Computed values

[LDA] Bi₂SnIn₂ (#12) (remark: doubtful: it includes the strain energy of another functional's geometry): energy of formation = 0.02 eV/atom
[PET-OMat-S (machine-learned potential)] Co₂MoTi₃ (#42): energy of formation = -0.23 eV/atom
[PET-MAD-S 1.6 (machine-learned potential)] K2CuCl (Cmcm): energy of formation = -0.91 eV/atom
[LDA] PdRuSi (#216): energy of formation = -0.44 eV/atom
[PBEsol] Nb₅TaLi₂O₁₆ (#1): energy of formation = -2.71 eV/atom
[r2SCAN] CuHgSe₂ (#156): energy of formation = -0.16 eV/atom
[LDA] Al₅N₂AsSb₂ (#160) (remark: doubtful: it includes the strain energy of another functional's geometry): energy of formation = -0.28 eV/atom
[r2SCAN] Ba3FeBi2O9 (P-3m1): energy of formation = -2.06 eV/atom
[r2SCAN] GaCuPt₂ (#47): energy of formation = -0.48 eV/atom
[WC] Ga₃AuSc₃Si₂ (#189): energy of formation = -0.66 eV/atom
[BEEF-vdW] Rb2TeBr4I2 (C2/m): energy of formation = -1.18 eV/atom
[LDA] Au₂RbCsO₄ (#38) (remark: doubtful: it includes the strain energy of another functional's geometry): energy of formation = -1.05 eV/atom
[OFR2] Zr₃YN₄ (#221): energy of formation = -1.96 eV/atom
[PBEsol] CdScNaCl₆ (#143): energy of formation = -1.64 eV/atom
[LDA] Pb₅SSe₂Te₂ (#160): energy of formation = -0.47 eV/atom
[r2SCAN+SOC] AuTaTi₂ (#40) (remark: doubtful: it includes the strain energy of another functional's geometry): energy of formation = -0.35 eV/atom
[PBEsol] MgGeS₂ (#166): energy of formation = -0.84 eV/atom
[AM05] Ba4TeSe3 (R-3m) (remark: doubtful: it includes the strain energy of another functional's geometry): energy of formation = -1.97 eV/atom
[PBEsol] CdRb₂I₃Cl (#71): energy of formation = -1.35 eV/atom
[PET-OMat-S (machine-learned potential)] CoVAs (#129): energy of formation = -0.25 eV/atom
[r2SCAN] AlPt₂La (#166): energy of formation = -1.21 eV/atom
[LDA] NiCoRu₂Y₈ (#89): energy of formation = -0.24 eV/atom
[OFR2] CaTiPt2Ga (I-4m2): energy of formation = -0.89 eV/atom
[PBEsol] Ba₃As₂P₄N₈O₆ (#2): energy of formation = -1.43 eV/atom
[r2SCAN] ZrPtPd2 (P4/mmm): energy of formation = -0.95 eV/atom
[r2SCAN] In3Al4P4Bi3 (R3m): energy of formation = -0.22 eV/atom
[GAM] B2NP (Pmc21): energy of formation = -0.08 eV/atom
[HSE06] SnLu₄C₂Sb (#187): energy of formation = -0.75 eV/atom
[HSE06] NbVW (P-3m1): energy of formation = -0.02 eV/atom
[PBEsol] MgMn2Se2Te (Imm2) (remark: not the ground state): energy of formation = -0.40 eV/atom
[rVV10] PtTi₃S₄Se₂Te₂ (#1): energy of formation = -0.95 eV/atom
[MACE-MPA-0 (machine-learned potential)] NbTa₄CN₄ (#156): energy of formation = -0.89 eV/atom